DFT results

compound	symmetry	system	theory	remark	result
(100) ZrTi2In5 surface	No. 139	thickness t = 8.5 Å	HSEsol	-	electronic DOS in a window of about ±0.2 eV centered on the Fermi energy 0.552 states/eV per atom
Cd2OTe	No. 122	-	TM	-	electronic DOS in a window of about ±0.2 eV centered on the Fermi energy 0.140 states/eV per atom
(001) HfB surface	No. 63	thickness t = 6.4 Å	r²SCAN	-	electronic DOS in a window of about ±0.2 eV centered on the Fermi energy 0.497 states/eV per atom
CaIrSn	-	(100) slab, roughly 11 angstroms thick, using the ordered phase's crystallographic axes, outermost calcium atoms replaced by strontium	GGA-PBEsol	-	electronic DOS in a window of about ±0.2 eV centered on the Fermi energy 0.579 states/eV per atom
(110) Rh8Cu surface	No. 139	thickness t = 22.6 Å	GGA-PBEsol	-	electronic DOS in a window of about ±0.2 eV centered on the Fermi energy 1.698 states/eV per atom
Pd3Te	-	(110) slab, ~14 Å thick, outermost Pd replaced by Zr	MS-B86bl	doubtful: the cells may differ in a second way, such as a distortion that only some of them made, so their differences needn't come from the stated change	electronic DOS in a window of about ±0.2 eV centered on the Fermi energy 0.498 states/eV per atom
(110) Ti3Ni2 surface	No. 123	thickness t = 8.4 Å	r2SCAN+rVV10	-	electronic DOS in a window of about ±0.2 eV centered on the Fermi energy 0.854 states/eV per atom
(101) VMo2B2 surface	No. 127	thickness t = 8.2 Å	HSE06	-	electronic DOS in a window of about ±0.2 eV centered on the Fermi energy 0.319 states/eV per atom
RhNi5Cu6	P2/m	(001) surface, 18.4 Å film	r²SCAN	-	electronic DOS in a window of about ±0.2 eV centered on the Fermi energy 1.133 states/eV per atom; spin polarization ratio near the Fermi energy -62.02 %; max. atomic spin moment ms 0.846 Bohr magnetons
MgIn4Ga4	No. 139	-	GAM	doubtful	electronic DOS in a window of about ±0.2 eV centered on the Fermi energy 0.377 states/eV per atom
CaLaIrCu	No. 38	-	HSE06	-	electronic DOS in a window of about ±0.2 eV centered on the Fermi energy 0.465 states/eV per atom; average vF 4.935 10⁵ m/s
(11-20) Ru2Co2NiAl5 surface	No. 166	thickness t = 4.1 Å	GGA-PBEsol	-	electronic DOS in a window of about ±0.2 eV centered on the Fermi energy 1.032 states/eV per atom; spin polarization ratio near the Fermi energy -36.95 %; max. atomic spin moment ms 1.139 Bohr magnetons
TaCoNi2	-	(100) slab, ~7 Å thick, outermost Co replaced by Ru	GGA-PBEsol	-	electronic DOS in a window of about ±0.2 eV centered on the Fermi energy 1.076 states/eV per atom
(001) VW2 surface	No. 139	thickness t = 4.6 Å	r2SCAN+rVV10+SOC	-	electronic DOS in a window of about ±0.2 eV centered on the Fermi energy 1.311 states/eV per atom
(101) Rh5Cu surface	No. 123	thickness t = 10.4 Å	SOGGA	-	electronic DOS in a window of about ±0.2 eV centered on the Fermi energy 1.477 states/eV per atom
(001) Pt8In surface	No. 139	thickness t = 5.9 Å	GGA-PBEsol	-	electronic DOS in a window of about ±0.2 eV centered on the Fermi energy 1.178 states/eV per atom
(100) rutile CrO2 surface	-	thickness t = 4.4 Å	r²SCAN	-	electronic DOS in a window of about ±0.2 eV centered on the Fermi energy 0.201 states/eV per atom; spin polarization ratio near the Fermi energy 100 %; max. atomic spin moment ms 2.239 Bohr magnetons
LaAgCuGe2	I-4m2	(100) surface, 8.5 Å film	r2SCAN+D3(BJ)-ATM+SOC	-	electronic DOS in a window of about ±0.2 eV centered on the Fermi energy 0.474 states/eV per atom
Zr2Nb	-	(100) slab, ≈8-Å-thick layer	v2-sregTM	-	electronic DOS in a window of about ±0.2 eV centered on the Fermi energy 1.385 states/eV per atom
(11-20) YPtP surface	No. 187	thickness t = 10.2 Å	GGA-PBEsol	-	electronic DOS in a window of about ±0.2 eV centered on the Fermi energy 0.354 states/eV per atom
IrCo2Pt	No. 166	-	GGA-PBEsol	-	electronic DOS in a window of about ±0.2 eV centered on the Fermi energy 1.418 states/eV per atom; average vF 3.145 10⁵ m/s; spin polarization ratio near the Fermi energy -16.06 %; max. atomic spin moment ms 1.702 Bohr magnetons
(001) HfCoSi surface	No. 62	thickness t = 3.5 Å	LDA	-	electronic DOS in a window of about ±0.2 eV centered on the Fermi energy 0.896 states/eV per atom
BaSrBiF2	I4mm	-	r²SCAN	-	electronic DOS in a window of about ±0.2 eV centered on the Fermi energy 0.161 states/eV per atom
(10-10) MgYAl surface	No. 194	thickness t = 8.7 Å	HSEsol	-	electronic DOS in a window of about ±0.2 eV centered on the Fermi energy 0.844 states/eV per atom
(11-20) hexagonal Ni3N surface	-	thickness t = 11.4 Å	HSE06	-	electronic DOS in a window of about ±0.2 eV centered on the Fermi energy 0.353 states/eV per atom
Ca6Pd5Ag	-	(010) slab, ~15 Å slab cut parallel to {110} of the cubic parent structure, with La occupying the outermost Ca sites	MS-PBEl	-	electronic DOS in a window of about ±0.2 eV centered on the Fermi energy 0.598 states/eV per atom
(10-11) Pt2Sn5 surface	No. 166	thickness t = 11.7 Å	GGA-PBEsol	-	electronic DOS in a window of about ±0.2 eV centered on the Fermi energy 0.454 states/eV per atom
NiPt	P3m1	(11-20) surface, 5.3 Å film	HSE06	-	electronic DOS in a window of about ±0.2 eV centered on the Fermi energy 0.231 states/eV per atom; spin polarization ratio near the Fermi energy -2.28 %; max. atomic spin moment ms 1.470 Bohr magnetons
Ca2Cu3	No. 164	-	HSE06	-	electronic DOS in a window of about ±0.2 eV centered on the Fermi energy 0.429 states/eV per atom
RhCo4	No. 139	-	BEEF-vdW	-	electronic DOS in a window of about ±0.2 eV centered on the Fermi energy 1.226 states/eV per atom; spin polarization ratio near the Fermi energy -54.21 %; max. atomic spin moment ms 1.697 Bohr magnetons
(11-20) WSiC2 surface	No. 160	thickness t = 7.7 Å	GGA-PBEsol	-	electronic DOS in a window of about ±0.2 eV centered on the Fermi energy 0.406 states/eV per atom
(100) CoTi2Ge2 surface	No. 127	thickness t = 12.1 Å	r2SCAN+rVV10	-	electronic DOS in a window of about ±0.2 eV centered on the Fermi energy 0.537 states/eV per atom